Computed values

formula & symmetry & case & theory & change in total supercell magnetisation on introducing a vacancy [Bohr magnetons] \\
\hline
copper indium telluride (Cu₂InTe₃) & Cc & neutral tellurium vacancy (V_Te) & r2SCAN+rVV10 & 0.00 \\
ZnAl₂GeN₄ & I4̄2m & neutral aluminum vacancy (V_Al) & r²SCAN & 3 \\
calcium rhodium arsenide (CaRhAs₂) & Pnma & neutral calcium vacancy (V_Ca) & r²SCAN & 0.00 \\
magnesium gallium selenide (Mg₂Ga₂Se₅) & P3̄m1 & neutral gallium vacancy (V_Ga) & r2SCAN+rVV10 & 1 \\